Calculated properties

Q: What does DFT (r2SCAN) give for LaAgGa6 (space group P4/mmm)?
A: The real part of the relative permittivity at 633 nm is -1.2 and the imaginary part of the dielectric function at 633 nm is 22.

Task: estimate the DFT (r2SCAN) result for La2Cu15Zn2 (space group R-3m).
Answer: real part of the relative permittivity at 633 nm -12 and imaginary part of the dielectric function at 633 nm 12

Q: What does DFT (r2SCAN) give for Al₈PdRh₂ (space group P1̄, No. 2)?
A: The real part of the relative permittivity at 633 nm is -1.7 and the imaginary part of the dielectric function at 633 nm is 16.

Q: What does DFT (r2SCAN) give for BNi₄Zn (space group Immm, No. 71)?
A: The real part of the relative permittivity at 633 nm is -10 and the imaginary part of the dielectric function at 633 nm is 16.

Q: What does DFT (r2SCAN) give for Si₃Sr₅ (space group I4/mcm, No. 140)?
A: The real part of the relative permittivity at 633 nm is 14 and the imaginary part of the dielectric function at 633 nm is 12.

Q: What does DFT (r2SCAN) give for Zr5Ni2Ir (space group I4/mcm)?
A: The real part of the relative permittivity at 633 nm is -2.4 and the imaginary part of the dielectric function at 633 nm is 23.

Q: What does DFT (r2SCAN) give for OSn₃Ti₅ (space group P6₃/mcm, No. 193)?
A: The real part of the relative permittivity at 633 nm is 2.0 and the imaginary part of the dielectric function at 633 nm is 21.

Q: What does DFT (r2SCAN) give for Ag₂CaSc (space group P4/mmm, No. 123)?
A: The real part of the relative permittivity at 633 nm is -5.1 and the imaginary part of the dielectric function at 633 nm is 9.6.

Q: What does DFT (r2SCAN) give for IrRhSnZr (space group F4̄3m, No. 216)?
A: The real part of the relative permittivity at 633 nm is 14 and the imaginary part of the dielectric function at 633 nm is 14.

Q: What does DFT (r2SCAN) give for Sc2RuAuC (space group P4/mmm)?
A: The real part of the relative permittivity at 633 nm is -3.3 and the imaginary part of the dielectric function at 633 nm is 12.

Q: What does DFT (r2SCAN) give for AlIr₂Mg₂ (space group P4/mbm, No. 127)?
A: The real part of the relative permittivity at 633 nm is 12 and the imaginary part of the dielectric function at 633 nm is 20.

Q: What does DFT (r2SCAN) give for CuLaSi₃Sr (space group Fmmm, No. 69)?
A: The real part of the relative permittivity at 633 nm is 8.4 and the imaginary part of the dielectric function at 633 nm is 16.

Q: What does DFT (r2SCAN) give for Ca₂Ga₂LaNi₄ (space group C2/m, No. 12)?
A: The real part of the relative permittivity at 633 nm is -4.0 and the imaginary part of the dielectric function at 633 nm is 16.

Task: estimate the DFT (r2SCAN) result for As₃GePt₄Sr₂ (space group P4̄m2, No. 115).
Answer: real part of the relative permittivity at 633 nm -4.4 and imaginary part of the dielectric function at 633 nm 13

Q: What does DFT (r2SCAN) give for Al₃Nb₁₂Pt (space group Pmmm, No. 47)?
A: The real part of the relative permittivity at 633 nm is -6.9 and the imaginary part of the dielectric function at 633 nm is 32.

Task: estimate the r²SCAN+rVV10 result for La₂Se₅ (space group Cmcm, No. 63).
Answer: real part of the relative permittivity at 633 nm -2.2 and imaginary part of the dielectric function at 633 nm 1.7

Task: estimate the DFT (r2SCAN) result for Cu₄GaZr (space group F4̄3m, No. 216).
Answer: real part of the relative permittivity at 633 nm -18 and imaginary part of the dielectric function at 633 nm 35

Q: What does DFT (r2SCAN) give for Ge₆TaTi₂ (space group C222, No. 21)?
A: The real part of the relative permittivity at 633 nm is 9.1 and the imaginary part of the dielectric function at 633 nm is 28.

Task: estimate the DFT (r2SCAN) result for Y2Pd3AgGa4 (space group P-4m2).
Answer: real part of the relative permittivity at 633 nm -9.0 and imaginary part of the dielectric function at 633 nm 9.7

Q: What does DFT (r2SCAN) give for CrMo₄W (space group P4/mmm, No. 123)?
A: The real part of the relative permittivity at 633 nm is 2.7 and the imaginary part of the dielectric function at 633 nm is 30.

Q: What does DFT (r2SCAN) give for NiP₂Pd₃ (space group Ibam, No. 72)?
A: The real part of the relative permittivity at 633 nm is -1.3 and the imaginary part of the dielectric function at 633 nm is 13.

Task: estimate the DFT (r2SCAN) result for Ge₄PrRh₆ (space group P6̄m2, No. 187).
Answer: real part of the relative permittivity at 633 nm 1.4 and imaginary part of the dielectric function at 633 nm 22

Task: estimate the DFT (r2SCAN) result for As₄Ni₃RhY₂ (space group P4̄m2, No. 115).
Answer: real part of the relative permittivity at 633 nm 0.43 and imaginary part of the dielectric function at 633 nm 19

Task: estimate the DFT (r2SCAN) result for Cu₃NiZn₄ (space group P4/mmm, No. 123).
Answer: real part of the relative permittivity at 633 nm -12 and imaginary part of the dielectric function at 633 nm 6.8